Computed values

According to r²SCAN, AlPd$_{14}$Hf (P4/mmm, no. 123) has a unit-cell edge length a of 5.557 Å and a unit cell dimension c of 7.814 Å.
According to GGA-PBEsol, Ni2AgSn4 (R-3m) has a unit-cell edge length a of 4.217 Å and a unit cell dimension c of 26.53 Å.
At the r²SCAN level, Cd substituting for Ga (site 4 of 4) in Ga7N2P5 (I-4m2) (14.3% Cd) shows a unit-cell edge length a of 3.653 Å, a unit cell dimension c of 37.60 Å, an average nearest-neighbor distance at the 4-coordinate dopant site of 2.544 Å and a relative change in volume per atom of 3.143 %.
In experiments on LiAlO2 (phase not stated), the density is 2.55 g/cm³. According to r²SCAN, lithium aluminum oxide (R3m, no. 160) has a unit-cell edge length a of 3.017 Å, a unit cell dimension c of 15.24 Å, a mass per unit volume of 2.733 g/cm3, an average nearest-neighbour interatomic distance of 1.765 Å and an average distance d$_{avg}$ from Al to the 4 nearest atoms of 1.809 Å.
According to r²SCAN, a Lu$_{Ca}$ center in CdCaC$_2$O$_6$ (R$\bar{3}$, no. 148) (1 in 4) has a unit-cell edge length a of 4.983 Å, a unit cell dimension c of 16.75 Å, an average nearest-neighbor distance at the 6-coordinate dopant site of 2.233 Å and a relative change in volume per atom of 1.155 %.
At the HSE level, Sr2AlGeAs (P21/m) shows a unit-cell edge length a of 7.680 Å, a b of 4.285 Å, a unit cell dimension c of 9.469 Å, a mass per unit volume of 3.899 g/cm3, an average nearest-neighbour interatomic distance of 2.665 Å and a lattice parameter β (conventional cell) of 107.0 °.
At the r²SCAN level, Sn substituting for Al in In2GaAlAs4 (R3m) (1 in 4) shows a unit-cell edge length a of 4.202 Å, a unit cell dimension c of 41.11 Å, an average nearest-neighbor distance at the 4-coordinate dopant site of 2.677 Å and a relative change in volume per atom of 2.309 %.
At the GGA-PBEsol level, NiCuBaF$_6$ (C2, no. 5) shows a unit-cell edge length a of 5.457 Å, a b of 8.957 Å, a unit cell dimension c of 5.536 Å, a mass per unit volume of 4.588 g/cm3, an average nearest-neighbour interatomic distance of 2.015 Å and an average distance d$_{avg}$ from Cu to the 6 nearest atoms of 2.055 Å.
According to r²SCAN, IrNaS$_2$ (P$\bar{3}$m1, no. 164) has a unit-cell edge length a of 3.638 Å and a unit cell dimension c of 6.263 Å.
According to HSE, an Ir$_{Cd}$ center in cubic cadmium sulphide (F$\bar{4}$3m, no. 216) (1 in 16) has a unit-cell edge length a of 5.860 Å, an average nearest-neighbor distance at the 4-coordinate dopant site of 2.392 Å and a relative change in volume per atom of -1.292 %.
According to r²SCAN, a Pb$_{Ga}$ center (next to 6 Ga and 6 Ta) in Ga$_2$MoTa$_3$C$_2$ (P3m1, no. 156) (1 in 8) has a unit-cell edge length a of 3.136 Å, a unit cell dimension c of 13.37 Å, an average nearest-neighbor distance at the 12-coordinate dopant site of 3.018 Å and a relative change in volume per atom of 1.935 %.
At the r²SCAN level, Pb$_4$AgAuNi$_2$ (P2/m, no. 10) shows a unit-cell edge length a of 5.416 Å, a b of 4.315 Å, a unit cell dimension c of 7.442 Å, a mass per unit volume of 11.95 g/cm3, an average nearest-neighbour interatomic distance of 2.721 Å and an average distance d$_{avg}$ from Ag to the 8 nearest atoms of 2.876 Å.
At the r²SCAN level, a Mo$_{Sn}$ center in černýite (CCdTS) (1 in 5) shows a unit-cell edge length a of 5.572 Å, a unit cell dimension c of 10.82 Å, an average nearest-neighbor distance at the 4-coordinate dopant site of 2.320 Å and a relative change in volume per atom of -0.952 %.
According to r²SCAN, a Zn$_{Ga}$ center (next to 4 As) in ordered GaAs$_{0.8}$Sb$_{0.2}$ (I$\bar{4}$, no. 82) (1 in 20) has a unit-cell edge length a of 9.096 Å, a unit cell dimension c of 5.752 Å, an average nearest-neighbor distance at the 4-coordinate dopant site of 2.453 Å and a relative change in volume per atom of -0.224 %.
According to r²SCAN, Zr substituting for Hf (next to 2 C and 4 N) in Hf3CN2 (P4/mmm) (1 in 24) has a unit-cell edge length a of 3.228 Å, a unit cell dimension c of 13.72 Å, an average nearest-neighbor distance at the 6-coordinate dopant site of 2.307 Å and a relative change in volume per atom of 0.183 %.
As measured, RuEu2H6 (Fm-3m) has a = 7.566 Å (Sr2RuH6 type, X-ray powder diffraction). According to GGA-PBEsol, RuEu$_2$H$_6$ (Fm$\bar{3}$m, no. 225) has a unit-cell edge length a of 7.341 Å, a mass per unit volume of 6.902 g/cm3, an average nearest-neighbour interatomic distance of 1.917 Å and a shortest nearest-neighbor distance of 1.723 Å.